DFT results

According to r2SCAN meta-GGA, tetragonal Rh$_{5}$NiLa$_{8}$ in No. 82 has a net magnetic moment μ of 0.00 μ_B/atom. According to r²SCAN+rVV10, the cubic SnNiSe(100) surface in No. 198 (without spin polarization) has an E$_{vac}$ − E$_{F}$ of 4.53 eV. According to r2SCAN meta-GGA, orthorhombic RhAuS$_{2}$ in No. 47 has a calculated bandgap of 0.00 eV. According to Boltzmann equation in r²SCAN, rhombohedral Mo$_{2}$Rb$_{3}$N$_{5}$ in No. 167 (temperature: 300) has a mean fractional phonon linewidth ⟨Γ/ω⟩ at T = 300 K from r²SCAN of 40.4 %. At the Boltzmann equation in PET-OMat, on a structure that the potential relaxed and DFT didn't level, BaZr4V6O15 in Im-3m (temperature: 300) shows an average phonon thermal conductivity at 300 K from Boltzmann transport with an ML potential of 5.91 W m-1 K-1, a highest principal lattice thermal conductivity at 300 K from the Peierls–Boltzmann equation with a machine-learned force field of 5.91 W m-1 K-1, a smallest eigenvalue of κ$_{lat}$ (ML potential, phonon BTE, T = 300 K) of 5.91 W m-1 K-1, a ratio of largest to smallest principal lattice thermal conductivity at 300 K from the phonon Boltzmann equation with a machine-learnt potential of 1.00, an isotopically pure mean κ$_{L}$ at 300 K (MLIP, BTE) of 5.96 W m-1 K-1 and an average phonon linewidth-to-frequency ratio at 300 K from the Boltzmann transport equation with a machine-learned interatomic potential of 1.34 %. At the r2SCAN meta-GGA level, the tetragonal Nb$_{2}$Zr$_{2}$Ba$_{3}$KO$_{12}$(110) surface in No. 115 shows a γ$_{surf}$ of 1.14 J/m2. According to r2SCAN meta-GGA, GeMoO4 in C2/m has a compression modulus of 257 GPa. According to r2SCAN meta-GGA, tetragonal PbCs$_{2}$Ge in No. 112 has a mean atomic volume of 46.1 Å^3/atom. According to r2SCAN meta-GGA, tetragonal Hf$_{2}$Ba$_{3}$O$_{7}$ in No. 139 has a mean atomic volume of 15.8 Å^3/atom. At the r2SCAN meta-GGA level, cubic AlFe$_{2}$Si in No. 225 shows an E$_{f}$ of -0.25 eV/atom. According to ensemble Monte Carlo (on r²SCAN's valleys corrected by HSE06), AgHgZnInSeS3 in P2221 has a mean electron velocity over the first 50 nm of travel (E = 100 kV/cm) of 3.20 10⁷ cm/s and an electron drift velocity under an applied field of 100 kV/cm of 1.09 10⁷ cm/s. According to HSE06 hybrid DFT, hexagonal TmHS in No. 187 (remark: 4f levels left out) has a calculated bandgap of 2.41 eV. At the DD-r²SCANH with spin-orbit coupling level, trigonal Zn(OH)$_{2}$·H$_{2}$O in No. 159 shows a calculated bandgap of 8.10 eV. According to rev-vdW-DF2, TiTe5 in Cmcm has a net magnetic moment μ of 0.00 μ_B/atom. According to r2SCAN meta-GGA, orthorhombic CaAlO$_{4}$B in No. 37 has a net magnetic moment μ of 0.00 μ_B/atom. Measurements on ZrLa2S5 (Pnma) find a density of 5.05 g/cm³. According to r²SCAN+rVV10, orthorhombic ZrLa$_{2}$S$_{5}$ in No. 62 has a ρ$_{calc}$ of 5.02 g cm⁻³, a decomposition energy ΔE$_{d}$ (compound minus competing phases) of -71 meV atom⁻¹ and an energy of cohesion of 6.06 eV/atom. At the r²SCAN+rVV10 level, orthorhombic Cd$_{2}$SrSb$_{2}$ in No. 62 shows an E$_{f}$ of -0.55 eV/atom. According to r²SCAN+rVV10, the (01-11) surface of K3NaMo2O8 in P-3m1 has a VBM depth below vacuum of 5.45 eV. At the DFT (PBEsol) level, tetragonal Co$_{5}$MnGe$_{2}$ in No. 123 shows a minimum eigenvalue of the electron-phonon resistivity tensor ρ$_{e}$-ph at 300 K of 10.53 uOhm cm, a mean spin polarization of the phonon-limited electrical conductivity of 92 %, an absolute value of the average spin polarisation of the phonon-limited current of 92 % and a highest spin polarisation of the phonon-limited conductivity along any direction of 94 %. According to r2SCAN meta-GGA, tetragonal Zr$_{2}$ScMgN$_{4}$ in No. 123 has a mean atomic volume of 11.5 Å^3/atom. According to the Bethe-Salpeter equation (on r²SCAN's bands), triclinic Mg$_{4}$NO$_{8}$H$_{5}$F$_{2}$ in No. 1 has a BSE binding energy of the lowest singlet exciton of 4.641 eV, a splitting between the lowest singlet and the first non-dark singlet of 2927 meV and a singlet–triplet energy gap ΔE$_{ST}$ of 460.0 meV. According to Boltzmann equation in PET-OMat, on a structure that the potential relaxed and DFT didn't, rhombohedral CrCuS$_{2}$ in No. 160 (temperature: 300) has a coherence fraction κ$_{C}$/κ$_{L}$ at 300 K (MLIP, BTE) of 7.39 %, a relative weight of the four-phonon channel in the scattering of phonons that carry heat, from MLIP-based Boltzmann transport at 300 K of 18.5 %, a Λ at κ$_{cum}$/κ$_{L}$ = 0.5 (MLP-based phonon BTE, 300 K) of 24.3 nm, a κ$_{L}$ along a at 300 K (MLIP, BTE) of 2.60 W m-1 K-1, a lattice contribution to the thermal conductivity along b at 300 K (Boltzmann transport, ML interatomic potential) of 2.60 W m-1 K-1 and a lattice thermal conductivity along the c axis at 300 K (BTE, MLIP) of 1.70 W m-1 K-1. According to r²SCAN+rVV10 with independent particles and HSE06's gap, at long wavelengths, tetragonal ZnCdTe$_{2}$ in No. 122 has an IPA birefringence Δn(0) in the static limit of 0.019 and a long-wavelength refractive index (IPA) of 2.71. At the r2SCAN meta-GGA level, monoclinic Zr$_{2}$Hf$_{2}$HgSr$_{2}$BaO$_{12}$ in No. 5 shows a compression modulus of 166 GPa.